Ge(111) with one H atom bonded to every first-layer Ge atom, reaction Ge-H* + MoO2Cl2 → Ge-MoO2Cl* + HCl (ligand exchange on a hydrogen-ended surface), surface supercell of 1.25 nm² by transition-state theory on rev-vdW-DF2//r²SCAN+rVV10 (remark: not checked against measurements) → log10 of the reaction rate per free site in s⁻¹ from the gas at 1 Torr and 100 °C -10.5, log10 of the reaction rate per free site in s⁻¹ from the gas at 1 Torr and 200 °C -8.0, log10 of the reaction rate per free site in s⁻¹ from the gas at 1 Torr and 300 °C -6.4, log10 of the reaction rate per free site in s⁻¹ from the gas at 1 Torr and 400 °C -5.2, lg(k/s⁻¹), adsorbed state → TS, at 100 °C -1.9, lg(k/s⁻¹), adsorbed state → TS, at 200 °C 1.2
hydroxylated alpha-Al₂O₃ (0001) surface with 15.3 bridging OH groups per square nanometre, reaction O-AlMeCl* + H2O → O-AlCl(OH)* + CH4 (co-reactant's ligand exchange; following O-H* + AlMe2Cl → O-AlMeCl* + CH4; the grafted Al is bonded to one O and two OH of the surface), surface supercell of 1.37 nm² by transition-state theory on ωB97M-V//r²SCAN+rVV10 (remark: r2SCAN+rVV10 missed its lab check on barriers) → log10 of the reaction rate per free site in s⁻¹ from the gas at 1 Torr and 100 °C 0.3, log10 of the reaction rate per free site in s⁻¹ from the gas at 1 Torr and 200 °C 0.6, log10 of the reaction rate per free site in s⁻¹ from the gas at 1 Torr and 300 °C 0.8, log10 of the reaction rate per free site in s⁻¹ from the gas at 1 Torr and 400 °C 1.0, lg(k/s⁻¹), adsorbed state → TS, at 100 °C 3.1, lg(k/s⁻¹), adsorbed state → TS, at 200 °C 5.0
H-terminated Si(100)-(2×1) with one H per dimer atom, reaction Si-H* + MoO2Cl2 → Si-MoO2Cl* + HCl (ligand exchange on a hydrogen-ended surface), surface supercell of 1.18 nm² by transition-state theory on HSE06-D3(BJ)//r²SCAN+rVV10 with a ωB97M-V cluster correction (remark: not checked against measurements) → log10 of the reaction rate per free site in s⁻¹ from the gas at 1 Torr and 100 °C -10.8, log10 of the reaction rate per free site in s⁻¹ from the gas at 1 Torr and 200 °C -8.3, log10 of the reaction rate per free site in s⁻¹ from the gas at 1 Torr and 300 °C -6.6, log10 of the reaction rate per free site in s⁻¹ from the gas at 1 Torr and 400 °C -5.4, lg(k/s⁻¹), adsorbed state → TS, at 100 °C -6.3, lg(k/s⁻¹), adsorbed state → TS, at 200 °C -2.2
OH-functionalized amorphous SiO₂ at 4.1 OH/nm², etch step (*O)SiF3 + CH2F2(g) → *OCH2F + SiF4(g) (CH2F2 breaking the last Si-O back bond; once the site has reacted with 2 HF), Si center with bond distances of 1.56, 1.57 and 1.57 Å to F and 1.60 Å to O before reaction, 1.60 Å bond cleaved, 1.45 nm² simulation cell by transition-state theory on HSE06-D3(BJ)//r²SCAN+rVV10 with a ωB97M-V cluster correction (remark: r2SCAN+rVV10 missed its lab check on barriers; one patch of a glass that a learned potential made; one site of one small amorphous model; the surface is metastable, as it has a lower form) → log10 of the reaction rate per free site in s⁻¹ from the gas phase at 1 Torr and 25 °C -29.7, log10 of the reaction rate per free site in s⁻¹ from the gas phase at 1 Torr and 250 °C -16.5, log10 of the reaction rate per free site in s⁻¹ from the gas phase at 1 Torr and 600 °C -9.2, log₁₀[k(25 °C)/s⁻¹] for reaction from the adsorbed complex -23.5, log₁₀[k(250 °C)/s⁻¹] for reaction from the adsorbed complex -8.6, log₁₀[k(600 °C)/s⁻¹] for reaction from the adsorbed complex -0.6
clean Si(001)-2×1, reaction Si3H8(g) → SiH(SiH3)2* + H* (dissociative adsorption; SiH(SiH3)2 goes to the Ge atom and H to the Si atom) at the two atoms of one dimer (bare Si and bare Ge), 2.36 nm² cell by transition-state theory on HSE06-D3(BJ)//r²SCAN+rVV10 (remark: r2SCAN+rVV10 missed its lab check on barriers) → log10 of the reaction rate per free site in s⁻¹ from the gas at 1 Torr and 600 °C 3.8, log10 of the reaction rate per free site in s⁻¹ from the gas at 1 Torr and 800 °C 3.1, log10 of the reaction rate per free site in s⁻¹ from the gas at 1 Torr and 1000 °C 2.7, lg(k/s⁻¹), adsorbed state → TS, at 400 °C 9.1, lg(k/s⁻¹), adsorbed state → TS, at 600 °C 9.7, lg(k/s⁻¹), adsorbed state → TS, at 800 °C 10.0
4H-SiC(0001) that is otherwise covered with H, reaction SiH3Cl(g) → SiH3* + Cl* (dissociative adsorption) at two neighbouring top atoms (bare Si and bare Si), surface supercell of 0.98 nm² by transition-state theory on HSE06-D3(BJ)//r²SCAN+rVV10 (remark: r2SCAN+rVV10 missed its lab check on barriers; a spin crossing wasn't calculated; its electronic state is in doubt) → log10 of the reaction rate per free site in s⁻¹ from the gas at 1 Torr and 1100 °C 3.6, log10 of the reaction rate per free site in s⁻¹ from the gas at 1 Torr and 1350 °C 3.6, log10 of the reaction rate per free site in s⁻¹ from the gas at 1 Torr and 1600 °C 3.6, lg(k/s⁻¹), adsorbed state → TS, at 1100 °C 11.4
amorphous InGaZnO4 with 6.9 OH per nm², reaction O-Si(SiCl3)Cl2* + H2O → O-Si(SiCl3)Cl(OH)* + HCl (co-reactant's ligand exchange; following O-H* + Si2Cl6 → O-Si(SiCl3)Cl2* + HCl; the grafted Si is bonded to one O of the surface; SiCl3 = trichlorosilyl), 1.16 nm² cell by transition-state theory on ωB97M-V//r²SCAN+rVV10 (remark: r2SCAN+rVV10 missed its lab check on barriers; one patch of a glass that a learned potential made) → log10 of the reaction rate per free site in s⁻¹ from the gas at 1 Torr and 100 °C 1.4, log10 of the reaction rate per free site in s⁻¹ from the gas at 1 Torr and 200 °C 1.5, log10 of the reaction rate per free site in s⁻¹ from the gas at 1 Torr and 300 °C 1.6, log10 of the reaction rate per free site in s⁻¹ from the gas at 1 Torr and 400 °C 1.7, base-10 logarithm of the rate constant (s⁻¹) at 100 °C, with an intermediate as the initial state 2.0, base-10 logarithm of the rate constant (s⁻¹) at 200 °C, with an intermediate as the initial state 4.4
amorphous Si₃N₄ functionalized with NH₂ (4.3/nm²) and NH (4.3/nm²), etch step (*N)3SiF + HF(g) → (*N)2SiF2 + *NH (HF breaking the Si-N back bond), site: Si, initial bonds: F 1.60 Å, N 1.73 Å, N 1.76 Å, N 1.78 Å, bond broken: 1.78 Å, cell area: 1.16 nm² by transition-state theory on RPBE//r²SCAN+rVV10 (remark: r2SCAN+rVV10 missed its lab check on barriers; its edge-sharing tetrahedra may be unusually reactive; one patch of a glass that a learned potential made; one site of one small amorphous model; the surface is metastable, as it has a lower form) → log10 of the reaction rate per free site in s⁻¹ from the gas phase at 1 Torr and 250 °C -6.3, log10 of the reaction rate per free site in s⁻¹ from the gas phase at 1 Torr and 600 °C -2.8, log₁₀[k(25 °C)/s⁻¹] for reaction from the adsorbed complex -9.5, log₁₀[k(250 °C)/s⁻¹] for reaction from the adsorbed complex -0.2, log₁₀[k(600 °C)/s⁻¹] for reaction from the adsorbed complex 4.8